Simulation summary

Formula & Symmetry & System & Method & Remark & Smallest-magnitude ¹⁹F HFC tensor principal component [MHz] & Intermediate-magnitude principal value of the ¹⁹F hyperfine tensor [MHz] & ¹⁹F principal hyperfine coupling constant (largest in magnitude) [MHz] & Core-polarisation correction to a$_{iso}$(¹⁹F) [MHz] \\
\hline
monoclinic hafnium dioxide & - & F–Sc defect pair (FO–ScHf), charge +1, spin 1/2, on the O site with 3 Hf at a mean 2.08 Å, about C1 symmetry, nucleus: F with 2 Hf at 2.15 to 2.27 Å and 1 Sc at 2.19 Å, part of the defect, 2.78 Å from the atom with the most spin & HSE06 hybrid DFT & in a test radical the isotropic part was over 25% off the all-electron value & -2.12 & -2.65 & 39.8 & -8.12 \\
ordered Hf$_{0.5}$Zr$_{0.5}$O$_{2}$ & Pc, #7 & Al–F defect pair (AlHf–FO), polar orthorhombic phase, Hf and Zr in alternate (001) planes, charge +1, spin 1/2, on the O site with 2 Hf and 1 Zr at a mean 2.11 Å, about C1 symmetry, nucleus: F with 1 Hf at 2.08 Å and 1 Zr at 2.21 Å, part of the defect, 2.61 Å from the atom with the most spin & HSE06 hybrid DFT & a lower, rearranged state exists; in a test radical the isotropic part was over 25% off the all-electron value & -8.94 & -9.16 & 29.1 & -6.41 \\